Formula, Functional, Minimum distance across the interface d_min [Å], Interface dipole barrier [eV]
Fddd TiSi2(001) on Fm-3m AgBr(111), r2SCAN+rVV10, 2.44, -2.41